Calculated properties

According to r²SCAN, ScRh4In3 [I4/mmm] has a density of 10.14 g cm⁻³, an E_hull (compound itself excluded from the hull) of 0 meV per atom, a cohesive energy of 4.85 eV per atom and a DOS at the Fermi level of 0.38 per eV per atom.

At the r2SCANh level, N48NiW23 [P1] shows a density of 5.57 g cm⁻³ and an E_hull (compound itself excluded from the hull) of 296 meV per atom.

At the r²SCAN level, La2SiZn [P21/m] shows a density of 5.74 g cm⁻³, an E_hull (compound itself excluded from the hull) of 15 meV per atom, a cohesive energy of 4.09 eV per atom and a DOS at the Fermi level of 0.56 per eV per atom.

According to r2SCAN+U, Mg2O9V4 [Cc] has a density of 4.39 g cm⁻³ and an E_hull (compound itself excluded from the hull) of 34 meV per atom.

According to r2SCAN+rVV10, CoPd2Te2 [Ibam] has a density of 9.71 g cm⁻³, an E_hull (compound itself excluded from the hull) of 53 meV per atom, a cohesive energy of 4.02 eV per atom and a DOS at the Fermi level of 0.38 per eV per atom.

At the r2SCAN+rVV10 level, AgCsSn3 [I4mm] shows a density of 6.60 g cm⁻³, an E_hull (compound itself excluded from the hull) of 50 meV per atom, a cohesive energy of 3.04 eV per atom and a DOS at the Fermi level of 0.44 per eV per atom.

At the r2SCAN+rVV10 level, Hg2GeTe4 [I-4] shows a density of 7.17 g cm⁻³, an E_hull (compound itself excluded from the hull) of -17 meV per atom and a cohesive energy of 2.35 eV per atom.

At the r²SCAN level, Ag2AlInTe4 [I-4] shows a density of 5.56 g cm⁻³, an E_hull (compound itself excluded from the hull) of 0 meV per atom and a cohesive energy of 3.01 eV per atom.

At the r2SCANh level, Hg17Mg18S36Zn [C2] shows a density of 4.88 g cm⁻³ and an E_hull (compound itself excluded from the hull) of 34 meV per atom.

According to r²SCAN, Mn3Co4Si [I4/mmm] has a density of 7.97 g cm⁻³, an E_hull (compound itself excluded from the hull) of 39 meV per atom, a cohesive energy of 4.44 eV per atom and a DOS at the Fermi level of 0.54 per eV per atom.

At the r2SCAN+rVV10 level, Na4Ge2Se5 [P-1] shows a density of 3.88 g cm⁻³, an E_hull (compound itself excluded from the hull) of -33 meV per atom and a cohesive energy of 3.33 eV per atom. In the lab, Na4Ge2Se5 (monoclinic) shows a density of 3.77 g/cm³ (X-ray density).

At the r2SCAN+rVV10 level, Cl6Cs4Pb [R-3c] shows a density of 3.89 g cm⁻³, an E_hull (compound itself excluded from the hull) of -1 meV per atom and a cohesive energy of 3.39 eV per atom.

At the r2SCAN+rVV10 level, Ru5Sc4Ta [P4/mmm] shows a density of 8.98 g cm⁻³, an E_hull (compound itself excluded from the hull) of 19 meV per atom, a cohesive energy of 6.48 eV per atom and a DOS at the Fermi level of 0.49 per eV per atom.

At the PBEsol level, As5La6Se [C2/m] shows a density of 6.29 g cm⁻³, an E_hull (compound itself excluded from the hull) of -6 meV per atom and a DOS at the Fermi level of 0.22 per eV per atom.

At the optB86b-vdW level, hexagonal gallium monosulfide shows a density of 3.86 g cm⁻³ and an E_hull (compound itself excluded from the hull) of -89 meV per atom. As measured, it has a density of 3.86 g/cm³ (hexagonal (lamellar)).

According to r²SCAN, RhTa8 [R-3] has a density of 16.38 g cm⁻³, an E_hull (compound itself excluded from the hull) of 29 meV per atom, a cohesive energy of 7.82 eV per atom and a DOS at the Fermi level of 0.85 per eV per atom.

According to r2SCAN+rVV10, La2Sc2Ge2O [I4/mmm] has a density of 5.80 g cm⁻³, an E_hull (compound itself excluded from the hull) of -80 meV per atom, a cohesive energy of 5.68 eV per atom and a DOS at the Fermi level of 0.41 per eV per atom.

At the r²SCAN level, AuFePd2 [P4/mmm] shows a density of 12.85 g cm⁻³, an E_hull (compound itself excluded from the hull) of 23 meV per atom, a cohesive energy of 4.21 eV per atom and a DOS at the Fermi level of 0.32 per eV per atom.

According to r²SCAN, BaPt2Al [Pnma] has a density of 10.55 g cm⁻³, a cohesive energy of 5.10 eV per atom and a DOS at the Fermi level of 0.348 per eV per atom.

According to r²SCAN, pyroxene-type BiGaO3 has a density of 7.77 g cm⁻³, an E_hull (compound itself excluded from the hull) of 16 meV per atom and a cohesive energy of 4.38 eV per atom.

According to r2SCAN+rVV10, Rb2CdSnTe4 [I-42m] has a density of 5.28 g cm⁻³, an E_hull (compound itself excluded from the hull) of -34 meV per atom and a cohesive energy of 2.86 eV per atom.

At the r²SCAN level, O14Rb2Te2U3 [P-1] shows a density of 5.96 g cm⁻³, an E_hull (compound itself excluded from the hull) of -21 meV per atom and a cohesive energy of 5.53 eV per atom.

According to r²SCAN, InScSe3 [Fddd] has a density of 5.15 g cm⁻³, an E_hull (compound itself excluded from the hull) of 68 meV per atom and a cohesive energy of 4.06 eV per atom.

According to r2SCAN+U, Fe7Li5O12 [C2] has a density of 4.70 g cm⁻³ and an E_hull (compound itself excluded from the hull) of 22 meV per atom.

According to r2SCAN+rVV10, Ba2OSe [P4/nmm] has a density of 5.28 g cm⁻³, an E_hull (compound itself excluded from the hull) of 29 meV per atom and a cohesive energy of 5.08 eV per atom.

According to r2SCAN+rVV10, Al8In3Sb12W [P1] has a density of 5.00 g cm⁻³, an E_hull (compound itself excluded from the hull) of 159 meV per atom and a cohesive energy of 3.38 eV per atom.

At the r²SCAN level, O24Ti15V [P1] shows a density of 4.65 g cm⁻³, an E_hull (compound itself excluded from the hull) of 2 meV per atom and a cohesive energy of 6.72 eV per atom.

At the r2SCAN+rVV10 level, S4Se4SiV4 [F-43m] shows a density of 4.48 g cm⁻³, an E_hull (compound itself excluded from the hull) of 22 meV per atom and a cohesive energy of 4.67 eV per atom.

At the OFR2 level, VPt5 [Cmmm] shows a density of 19.35 g cm⁻³ and a DOS at the Fermi level of 1.20 per eV per atom.

At the r²SCAN level, Cu2Si2U [I4/mmm] shows a density of 8.83 g cm⁻³, an E_hull (compound itself excluded from the hull) of -69 meV per atom, a cohesive energy of 4.95 eV per atom and a DOS at the Fermi level of 0.44 per eV per atom.

At the r2SCAN0 level, CrO32Si7Sr16 [P1] shows a density of 4.61 g cm⁻³ and an E_hull (compound itself excluded from the hull) of 2 meV per atom.

According to r²SCAN, MoV2W [F-43m] has a density of 10.95 g cm⁻³, an E_hull (compound itself excluded from the hull) of 18 meV per atom, a cohesive energy of 5.83 eV per atom and a DOS at the Fermi level of 0.89 per eV per atom.